Computed values

According to HSE, the calcium–chlorine complex (CaZr–ClO) in baddeleyite (ZrO₂) (charge -2, spin 1/2, on the O site with 3 Zr at a mean 2.09 Å, about C1 symmetry, nucleus: Zr with 7 O at 2.07 to 2.29 Å, 3.11 Å from the atom with the most spin) (remark: not checked against measurements) has a quadrupole interaction constant eQV_zz/h for zirconium-91 of 11.5 MHz and an EFG asymmetry parameter η of 0.79.